First-principles data

formula	symmetry	system	theory	remark	result
reaction MoH2Cp2* → MoHCp2* + H* on Mo/N-terminated β-Mo2N(001)	-	-	r²SCAN+rVV10//rev-vdW-DF2	the same calculation in rev-vdW-DF2 missed its lab check; it probably has a faster way to split	activation barrier relative to the adsorbed reactant 0.45 eV; TS energy vs. gas-phase reactant -3.80 eV
3C-silicon carbide	F-43m	C self-interstitial, 3C polytype, charge 0, spin 1, about D2d symmetry, nucleus: C with 1 C at 1.37 Å and 2 Si at 1.78 Å, part of the defect and with the most spin, mean of 2 alike	HSE06	-	A_iso(¹³C) 19.1 MHz; ¹³C anisotropic hyperfine parameter b (A∥ = a + 2b) 27.5 MHz; Voronoi spin population of the atom 0.690 electrons; atomic s spin population ρ_s (PAW sphere) 0.018 electrons; local p-channel spin population (PAW-sphere projection) 0.366 electrons
reaction Mo(C6H6)2* → Mo(cyclo[CCHCHCHCHCH])(C6H6)* + H* on Mo(111)	-	-	harmonic transition-state theory on RPBE//rev-vdW-DF2	-	base-10 logarithm of the per-site reverse rate constant in s⁻¹ at 300 °C and unit coverages -18.0; base-10 logarithm of the reactive sticking coefficient at 300 °C -9.7
NiSi	Pnma	Mo migration by the vacancy mechanism, on Ni's site, paired with a vacancy of Ni, axes b < a < c	PBEsol on r²SCAN geometries	not checked against measurements	binding energy of the solute–vacancy pair (positive values mean binding) 0.16 eV
ZnInGaO4	R3m	Si on Zn's site	r2SCAN	-	distance between Si and its nearest neighbor O in the +2 charge state 1.67 Å; Δr(Si) from the lattice site, q = +2 0.05 Å
*CHCHCC → *CHCCC + *H on Al3Ta(110) (Al-terminated)	-	-	r²SCAN+rVV10//rev-vdW-DF2	not checked against measurements	ΔE of reaction with adsorbates at infinite separation 1.34 eV
gas-phase reaction Sb(NiPr2)3 → Sb(NHiPr)(NiPr2)2 + propene	-	-	ωB97M-V//PBE0-D3(BJ)	not checked against measurements	ΔH_rxn at 298 K 47.3 kJ/mol; Gibbs free energy of reaction at 298 K and 1 bar -14 kJ/mol; Gibbs free energy of reaction at 500 K and 1 bar -55 kJ/mol; Gibbs free energy of reaction at 700 K and 1 bar -95 kJ/mol
reaction PtO3(g) → PtO2(g) + O(g)	-	-	B2GP-PLYP-D3(BJ)//ωB97X-D3(BJ)	not checked against measurements	dissociation energy at 0 K 2.06 eV